one F atom replacing one O atom in amorphous In-Ga oxide (In:Ga atomic ratio 3:1), at an O site originally bonded to Ga at 1.93 Å, Ga at 1.93 Å, In at 2.13 Å; HSE06 (relaxed in HSE06) (remark: a learned potential made the glass; not checked against measurements; one site in one model); reaction energy for filling the oxygen vacancy with ½F2 (charge state 0 → +1, Fermi level at the CBM, negative if favorable): -4.43 eV; reaction energy for filling the oxygen vacancy with ½F2 (charge state +2 → +1, Fermi level at the CBM, negative if favorable): -3.45 eV
gas-phase reaction CH3N(CH3)CHCHN(CH3)CH3 → CH3N(CH3)CHCHNCH3 + CH3; PBE0-D3(BJ); molar reaction enthalpy at 298 K: 231.0 kJ/mol; reaction entropy ΔS at T = 298 K and p = 1 bar: 190 J/(mol K)
dissociation of adsorbed CCHCH2CC into adsorbed CCHCHCC and H on Ru(0001); optB88-vdW//rev-vdW-DF2 (remark: the same calculation in rev-vdW-DF2 missed its lab check); intrinsic activation energy of the surface step, from the adsorbed reactant: 0.91 eV
beta-gallia, indium-for-gallium substitution, octahedral Ga site, neutral, 1e20 defects/cm³; PBEsol (partly with r2SCAN force constants) + T-matrix and Boltzmann transport (remark: the same calculation in r2SCAN missed its lab check); average phonon-defect scattering rate at 1.5 THz: 0.95 ns⁻¹; average phonon-defect scattering rate at 2 THz: 4.9 ns⁻¹; average phonon-defect scattering rate at 3 THz: 48 ns⁻¹; average phonon-defect scattering rate at 4 THz: 41 ns⁻¹; average phonon-defect scattering rate at 6 THz: 30 ns⁻¹
germanium (100) surface, initially bare with p(2×2) buckled dimers, with 0.8 × 10¹⁴ O atoms/cm² adsorbed, 1.28 nm² cell; r2SCAN+rVV10 (remark: a rebuilt layer, which a real surface needn't reach); Q_Bader (mean, before modification) of surface Ge that ends up bonded to 1 added O: 0.07 e; Q_Bader (mean, after modification) of surface Ge bonded to 1 added O: 0.72 e; pre-modification average Ge–Ge back-bond distance (bonds that remain unbroken) at surface Ge sites that bind 1 added O: 2.485 Å; dbb(Ge–Ge), mean over intact back bonds, after modification, surface Ge bonded to 1 added O: 2.513 Å
aqueous cleavage of the Si-O bond of Si(OH)2-O in the ring Si(OH)2O(Si(OH)2O)3 (a cluster model of SiO2) by OH⁻, 3 further explicit waters, etchant at 1 mol/L, associative path; ωB97M-V/SMD//B3LYP-D4 (remark: this method missed its lab check; the change with temperature is unreliable); Gibbs free energy barrier at 80 °C (largest rise from the reactants or any preceding minimum): 52.5 kJ/mol; log10(k_Eyring/s⁻¹) per bond at 80 °C with 1 mol/L etchant: 5.1
electron-attachment-induced CO loss from gas-phase Pt(CO)3 giving Pt(CO)2⁻; PBE0-D3(BJ)//ωB97X-D3(BJ) (remark: not checked against measurements); 0 K thermochemical limit for the reaction: 0.04 eV
the reaction Al(Me-amd)Cl2* → Al(Me-amd)Cl* + Cl* on Al/Ir-terminated IrAl(110), Me-amd: N,N'-dimethylacetamidinate; harmonic transition-state theory on rev-vdW-DF2 (remark: this method missed its lab check on barriers); base-10 logarithm of the forward reaction rate constant in s⁻¹ at 200 °C: 10.1; base-10 logarithm of the forward reaction rate constant in s⁻¹ at 300 °C: 10.7; base-10 logarithm of the forward reaction rate constant in s⁻¹ at 400 °C: 11.1; log₁₀(k_−1/s⁻¹), reverse step, per site with θ = 1 for each reacting adsorbate, T = 300 °C: 11.0; log10 of the reaction probability per gas-surface collision at 300 °C: 0.0
Ta4N5 (space group I4/m), Ag on Ta's site, rich limits set by the pure elements or spontaneous vacancies, ignoring other compounds; optB86b-vdW on r2SCAN geometries (remark: not checked against measurements); heat of solution of bulk silver at the Ta-rich limit: 5.39 eV; heat of solution of bulk silver at the N-rich limit: 2.83 eV
copper (Cu) (space group Fm-3m, cubic), titanium at a substitutional site, 108-site supercell; DFT (r2SCAN); QTAIM atomic charge q(Ti): 1.39 e; shortest Ti-Cu interatomic distance: 2.57 Å; Ti off-site displacement: 0.00 Å; nearest-neighbour coordination of titanium: 12; Ω_rel: 5.2 Å³; mean diagonal elastic dipole component (P11 + P22 + P33)/3: 5.3 eV
(0001)-oriented β-Si3N4 with surface concentrations of 6.0 × 10¹⁴ NH2/cm² and 6.0 × 10¹⁴ NH/cm², Cl atom (in Cl3Hf; bonded to Hf; accepting an H bond from N; one of 2 alike) of the adsorbed product of the step N-H* + HfCl4 → N-HfCl3* + HCl, coverage 0.67 per nm²; PBEsol ΔSCF on r2SCAN+rVV10 geometries (remark: not checked against measurements; the product may have lower forms); ΔBE(Cl 2p3/2) vs. Cl bonded to Hf in HfCl4(g): -4.48 eV
an isolated pair of neutral Na and Cd atoms, lowest electronic state found, the interaction energy over the bare nuclei's repulsion; scalar-relativistic r2SCAN (remark: not checked against measurements); interatomic screening function at 1.1 Å separation: 0.00895; interatomic screening function at 1.2 Å separation: 0.00632; interatomic screening function at 1.3 Å separation: 0.00452; interatomic screening function at 1.4 Å separation: 0.00328; interatomic screening function at 1.5 Å separation: 0.00243; interatomic screening function at 1.6 Å separation: 0.00182
amorphous ternary oxide containing gallium and zinc in a mole ratio of 1 to 2, Zn atom (bonded to 4 O; to 5 O without the defect; 3.85 Å from the defect) at an O vacancy holding one H (charge +1; as H on metal; the missing O was bonded to 2 Ga and 1 Zn; nearest metals Ga at 1.7 Å, Zn at 2.9 Å, Ga at 3.0 Å, Zn at 3.4 Å and Zn at 3.4 Å); HSE06 on r2SCAN geometries (remark: such values missed their lab check; a learned potential made the glass); ⁶⁷Zn NQCC (C_Q): -28.3 MHz
amorphous HfO2 with 6.7 OH per nm², reaction C6H6N* + H* → aniline at a full inhibitor layer of aniline (bound by aniline + OH* → C6H6N* + H2O; 4.2 per nm²), 1.19 nm² cell; optB88-vdW//r2SCAN+rVV10 (remark: r2SCAN+rVV10 missed its lab check on layers' densities and losses; one patch of a glass that a learned potential made; other bonds change too); reaction energy to the separated products: 1.06 eV; energy required to desorb the gaseous product: 1.56 eV
amorphous In-Ga-Zn oxide (In:Ga:Zn = 4:2:3), In atom (bonded to 5 O and 1 H; to 5 O without the defect; 1.98 Å from the defect) at an O vacancy holding one H (charge -1; as H on metal; the missing O was bonded to 2 In and 1 Zn; nearest metals In at 1.7 Å, In at 2.1 Å, Zn at 2.1 Å, In at 3.4 Å and In at 3.5 Å); DFT (r2SCAN) (remark: not checked against measurements; a learned potential made the glass; metals trap two of the electrons, and in HSE06 such forms are almost never as stable as charge +1; without the cell's charged background, about 0.2 eV higher per unit of positive charge; with the core hole its sign may differ); initial-state chemical shift of the In 1s binding energy from its mean in the defect-free film: -0.03 eV; initial-state indium 1s core-electron binding energy minus that of the same atom without the defect: 0.07 eV
Al at the coincidence interface of Mo(110) with N-terminated wurtzite AlN(000-1), most stable site, one solute atom per 0.84 nm², matched at 6:5 surface cells, rotated by 19.5°, AlN strained by 1.4% and -0.6%; DFT (r2SCAN) (remark: an idealized interface, with no sites tried inside the AlN); distance between the aluminum solute and its closest nitrogen neighbor: 2.15 Å; distance between the aluminum solute and its closest molybdenum neighbor: 2.69 Å; Bader charge of the Al solute: 1.27 e; site volume of the Al solute from Voronoi tessellation: 15.1 Å³
reaction Al(N(CH3)2)2* → Al(N(CH3)2)* + N(CH3)2* on Al-terminated RuAl(100); harmonic transition-state theory on r2SCAN+rVV10//rev-vdW-DF2 (remark: the same calculation in rev-vdW-DF2 missed its lab check on barriers); base-10 logarithm of the forward reaction rate constant in s⁻¹ at 200 °C: 1.3; base-10 logarithm of the forward reaction rate constant in s⁻¹ at 300 °C: 3.4; base-10 logarithm of the forward reaction rate constant in s⁻¹ at 400 °C: 4.9; log₁₀(k_−1/s⁻¹), reverse step, per site with θ = 1 for each reacting adsorbate, T = 300 °C: 9.7
gaseous GeOI2⁺, doublet, cation of: diiodooxogermanium; ωB97X-D3(BJ); ZPE correction: 0.106 eV
F at an interstitial site in amorphous InGaZnO4 formed by cooling at 3 K/ps, at a site where it rests at charge -1 as a fluoride ion, with F bonded to Zn at 1.96 Å, Zn at 2.02 Å, Ga at 2.28 Å, Fermi level at the conduction band minimum, against ½F2; HSE06 (relaxed in HSE06) (remark: a learned potential made the glass; not checked against measurements; one site in one model; includes a lasting rearrangement of the glass); formation energy at charge -1: -2.64 eV
fcc Ir (space group Fm-3m), Co on Ir's site next to a vacancy of Ir, in the lowest form on its migration path; DFT (r2SCAN); site-projected magnetic moment at the solute, μ_solute: 2.0 μ_B; change in total magnetic moment due to the defect: 2.4 μ_B
In2O3 in the amorphous phase, O atom (bonded to 3 In at 2.08 to 2.29 Å), defect-free, quenched sample 2; HSE06 on r2SCAN geometries (remark: such values missed their lab check; a learned potential made the glass; the sign means little, as η is near 1); ¹⁷O quadrupolar coupling constant C_Q: 4.69 MHz
threefold-coordinated Ge atom bonded to two Ge and one O, close to the GeO2/Ge(001) interface, 0.9 Å into the Ge from interface 1, total charge 0, reaction: Ge• + H2O → Ge-OH + H; HISS (remark: one path at one site in one model; the released atom ends up bonded, not free; an end point may not be fully relaxed; the path dips below its start; not checked against measurements); energy of the initial state with respect to the neutral dangling bond plus free H2O: 0.18 eV
a single Cu adatom on bare TaC(100); r2SCAN+rVV10; nearest C neighbor distance in the transition-state geometry of the most favorable hop: 2.52 Å; height above the topmost atom of the clean surface at the saddle point of the lowest-barrier hop: 1.92 Å; q_Bader(TS), lowest-barrier hop: -0.16 e; magnitude of the adatom's Hirshfeld magnetic moment (spin only) at the easiest hop's transition state: 0.00 μ_B
gold (Au); DFT (PBEsol) (remark: not checked against measurements); AFS (sum of spin-up and spin-down): 36.5 Å⁻²; vF (Fermi-surface average): 13.6 ×10⁵ m/s; density of states at the Fermi level: 0.284 states/(eV atom)
anatase titania, bismuth-for-titanium substitution, charge +1; DFT (r2SCAN); Bader atomic charge at a single Ti site (distance to defect centre: 4.9 Å): 2.33 e
diamond cubic Si (space group Fd-3m), interstitial Ag, charge +1, no free-carrier scattering; PBEsol (partly with r2SCAN force constants) + T-matrix and Boltzmann transport (remark: the same calculation in r2SCAN missed its lab check on dopants that give free carriers); phonon thermal conductivity at 300 K and a defect density of 1 × 10¹⁷ cm⁻³: 130 W/(m·K); lattice thermal conductivity at 300 K for a defect concentration of 1 × 10¹⁸ cm⁻³: 123 W/(m·K); κph (T = 300 K, n_def = 1 × 10¹⁹ cm⁻³): 100 W/(m·K); phononic thermal conductivity at 300 K with 1 × 10²⁰ defects per cubic centimeter: 53.3 W/(m·K)
amorphous multicomponent oxide with In, Ga and Zn cations in a mole ratio of 2:1:1, Zn atom (with a share of the trapped electrons; neighbours O at 2.02, 2.10 and 2.18 Å; nearest metal Zn at 2.57 Å; 1.58 Å from the defect) at an O vacancy (charge 0; the missing O was bonded to 2 In and 2 Zn; nearest metals Zn at 1.6 Å, Zn at 1.9 Å, In at 2.1 Å, In at 2.5 Å and Ga at 3.4 Å); LAK ΔSCF on r2SCAN geometries (remark: not checked against measurements; a learned potential made the glass); Zn 2p binding energy relative to the average for zinc in the defect-free film: 0.28 eV
Ti(0001) with 0.8 I per nm² on its terrace, etch step *TiI2 + *I → TiI3(g) (the Ti is an adatom, and takes I from the terrace), 1.19 nm² cell; r2SCAN+rVV10 (remark: not checked against measurements; a higher saddle may lie on the way; r2SCAN+rVV10's magnetism here may be an artefact); reaction barrier: 0.08 eV
cleavage of hydrogen from surface-bound CH2NH2, with CHNH2 and H both staying adsorbed, on θ-CuAl2(001) terminated by aluminum; rev-vdW-DF2 (remark: not checked against measurements); reaction energy relative to isolated adsorbed species, without coadsorbate interactions: -0.07 eV
aluminum substituted for scandium at the coincidence-site-lattice (CSL) interface of Al3Sc(111) and Ru(0001), one antisite atom per 0.87 nm², matched at 3:13 surface cells, rotated by 16.1°, Ru strained by 2.7% and 2.7%; DFT (r2SCAN) (remark: this method missed its lab check; an idealized interface, with no sites tried inside the Ru; the conductor would break within itself first); ΔW_sep (Rice–Wang) per antisite atom, antisite left on the Ru fracture surface, <0 embrittling: 0.80 eV; change in the work of separation per area (antisite atom on the Ru fracture surface): 0.15 J/m²
zinc-blende-type AlN alloyed with Mg and Si at cation fractions of 25% and 25%, respectively, stress-free, one quasi-random Al24Mg12Si12N48 cell; DFT-LDA (remark: not checked against measurements); lattice constant a: 4.361 Å
gaseous MnCp(OH), name: (cyclopentadienyl)(hydroxo)manganese; ωB97M-V//ωB97X-D3(BJ) (remark: not checked against measurements; spin-contaminated); VIE: 8.01 eV